| crystal | symmetry | case | functional | remark | result | measured |
|---|---|---|---|---|---|---|
| LuAl5 | #191 | - | MACE-MPA-0 (machine-learned potential) | - | mean atomic volume 18.9 A^3/atom | - |
| cinnabar-type mercury selenide | - | - | r2SCAN+D4 | - | calculated smallest direct gap 0.928 eV | HgSe (F-43m): band gap = 0.0 eV (zero-gap material) |
| MgZnO2 | #8 | Cm order with 50% unlike pairs | PBE+D3(BJ) | doubtful: it includes the strain energy of another functional's geometry | ΔEf -2.07 eV/atom | - |
| Sn3GeS8 | - | 2D form, +2% uniaxial strain along a shortest lattice vector | hybrid DFT (HSE06) | - | calculated smallest direct gap 2.071 eV | - |
| YGaO3 | #155 | R32 order with 57% unlike pairs | DFT (r2SCAN) | - | energy per atom referenced to the R32-ordered phase with 71% unlike pairs 1.192 meV/atom | - |
| cadmium sulfide | #186 | - | DFT-PBEsol | - | calculated bandgap 1.02 eV | CdS (phase not stated): band gap = 2.42 eV (direct, bulk) |
| K2BaMgP2O8 | #164 | -1.5% biaxial strain in the (0001) plane, other dimensions held | HSE06@PBE | - | calculated smallest direct gap 7.671 eV | - |
| AlInO3 | #167 | - | MACE-MPA-0 (machine-learned potential) | - | mean atomic volume 10.3 A^3/atom | - |
| ScAl2BAs4 | P3m1 | - | PET-MAD-S 1.6 (machine-learned potential) | - | ΔEf -0.37 eV/atom | - |
| Ga3AlP4 | #160 | - | AM05 | - | calculated bandgap 1.51 eV | - |
| HgZnSeTe | #160 | - | DFT-PBE | - | bulk elastic modulus 41 GPa | - |
| K2OsF5Br | #107 | - | SevenNet-l3i5 (machine-learned potential) | - | mean atomic volume 20.4 A^3/atom | - |